Computed values

With HSE, we obtain for NbAl (Fd3̄m, cubic) a V/N of 16.6 Å^3/atom.
With N12, we obtain for Ba₂CN₂Cl₂ (C2/m, monoclinic) a Debye temperature (elastic) of 218.8 K.
With GGA-PBEsol, we obtain for La₃O₄Cl (P4/mmm, tetragonal) an electron effective mass m* of 0.59 mₑ.
With GGA-PBEsol, we obtain for In₂PAs (P2₁/m, monoclinic) a polycrystalline shear modulus in the Voigt-Reuss-Hill approximation of 28.09 GPa, a Young's modulus (Voigt–Reuss–Hill average) of 72.03 GPa, a Poisson's ratio (Voigt–Reuss–Hill average) of 0.282, a HV (empirical estimate) of 4.242 GPa and a polycrystalline longitudinal elastic wave velocity vl of 4.238 km s⁻¹.
With r²SCAN, we obtain for Sr3GeN3 (R-3) a V/N of 18.9 Å^3/atom.
With r2SCAN+SOC, we obtain for PtIr₂Cu₃ (P6̄m2, hexagonal) a density of states within about 0.2 eV of the Fermi energy of 0.931 states/eV per atom.
With GGA-PBEsol, we obtain for GdCuMnGe₂ (I4̄m2, tetragonal) a ρ of 8.309 g/cc, a nearest-neighbor distance averaged over all atoms of 2.559 angstrom, a cell parameter a of 4.007 angstrom, a c of 10.48 angstrom and an average distance from the Gd site to its 16 nearest neighbors of 3.198 angstrom.
Calculations on Sn₅Si₃ (Cm, monoclinic) with r²SCAN yield a highest Γ-point phonon frequency of the simulation cell of 347.7 cm⁻¹.
Calculations on MnFeIr₂ (I4̄m2, tetragonal) with r²SCAN yield a V/N of 13.5 Å^3/atom.
With r²SCAN, we obtain for HfTa₂MoO₆ (R3, rhombohedral) (remark: doubtful: two programs disagree under PBEsol) a density of states within about 0.2 eV of the Fermi energy of 0.120 states/eV per atom and a maximum spin magnetic moment on a single atom of 0.702 μ_B.
Calculations on Sr6Bi3I2Br (C2/m) with HSE yield a mean nearest-neighbour (NN) distance of iodine for a coordination number of 6 of 3.604 angstrom and a mean nearest-neighbour (NN) distance of bromine for a coordination number of 6 of 3.554 angstrom.
With SevenNet-0 (machine-learned potential), we obtain for MgRuGa (I4mm, tetragonal) a polycrystalline shear modulus in the Voigt-Reuss-Hill approximation of 35.41 GPa, a Young's modulus (Voigt–Reuss–Hill average) of 92.60 GPa, a C11 of 158.4 GPa, a C12 of 98.85 GPa, a C13 of 53.44 GPa and a C33 of 76.54 GPa.
With HSE, we obtain for BaScP (P4/nmm, tetragonal) a density of states within about 0.4 eV of the Fermi energy of 0.581 states/eV per atom.
With SevenNet-l3i5+D3(BJ) (machine-learned potential), we obtain for RbAuO2 (C2/m) an E_f of -0.77 eV atom⁻¹.
Calculations on Al₂SeSTe (Cc, monoclinic) with GGA-PBEsol yield a V/N of 26.3 Å^3/atom.
Calculations on MgZnO₂ (P4/mmm, tetragonal) with r2SCAN+D3(BJ) yield a calculated band gap of 2.32 eV. In the lab, Mg0.5Zn0.5O (alloy) shows a band gap of 4.5 eV (film, metastable solid solution).
With GGA-PBEsol, we obtain for Sc6InYN8 (R3m) (remark: without LO-TO splitting) a top zone-centre optical mode of 630 cm⁻¹.
Calculations on LaF2Cl (R-3m) with HSE06+D3 yield a ρ of 4.641 g/cc, a nearest-neighbor distance averaged over all atoms of 2.544 angstrom, a cell parameter a of 4.153 angstrom, a c of 30.52 angstrom and an average distance from the Cl site to its 7 nearest neighbors of 3.036 angstrom.
Calculations on Ti2SeO (P-62m) with BEEF-vdW yield a V/N of 14.1 Å^3/atom.
Calculations on CsRbCd₂P₂ (P4mm, tetragonal) (+0.8% equibiaxial strain in (001)) with GGA-PBEsol (remark: without LO-TO splitting) yield a top zone-centre optical mode of 242 cm⁻¹.
With r²SCAN, we obtain for KTlSi (P6̄m2, hexagonal) a density of states within about 0.2 eV of the Fermi energy of 0.077 states/eV per atom.
Calculations on FeCo₂Sb (I4/mmm, tetragonal) (-0.5% equibiaxial strain in (001)) with GGA-PBEsol yield an εzz (z normal to the (001) plane) of 0.656 %.
With r²SCAN, we obtain for NaC (P-62m) a static dielectric constant ε0 of 8.2.
With PET-OMat-S (machine-learned potential), we obtain for TaPt (P4/nmm) (+3% biaxial strain in the (100) plane) (remark: without LO-TO splitting) a top zone-centre optical mode of 179 cm⁻¹.
Calculations on W₂TaSi₂C₅ (P3m1, trigonal) with PBEsol+SOC yield a density of states within about 0.2 eV of the Fermi energy of 0.323 states/eV per atom.
With PBEsol+SOC, we obtain for CsAcF₄ (P4/mmm, tetragonal) a C33 of 78.23 GPa, a C44 of 18.00 GPa, a Poisson's ratio (Voigt–Reuss–Hill average) of 0.301, a polycrystalline longitudinal elastic wave velocity vl of 3.739 km s⁻¹, a transverse wave speed cT in a polycrystalline solid of 1.993 km s⁻¹ and a Debye temperature (elastic) of 242.1 K.
Calculations on RhNiAs (F4̄3m, cubic) with r²SCAN yield an electron-phonon coupling parameter of 0.311 and a mean free path le of conduction electrons at 300 K of 10.45 nm.
Calculations on Sn₅Ge₂Si₃ (Imm2, orthorhombic) with HISS (remark: doubtful) yield a calculated Eg^dir of 0.231 eV.
With r²SCAN, we obtain for niobium monosulfide (I4₁md, tetragonal) (remark: without LO-TO splitting) a top zone-centre optical mode of 378 cm⁻¹.
Calculations on ScGaAl2N4 (Cm) (-2% uniaxial strain along [001]) with HSE06+BSE yield an index of refraction n at a wavelength of 589 nm accounting for electron-hole attraction of 2.425.
Calculations on Ge₃SSe₂ (C2/c, monoclinic) with r²SCAN (remark: without LO-TO splitting) yield a top zone-centre optical mode of 189 cm⁻¹.
Calculations on PtNiS4 (P2/m) with HSE06+D3(BJ) (remark: without LO-TO splitting) yield a top zone-centre optical mode of 390 cm⁻¹.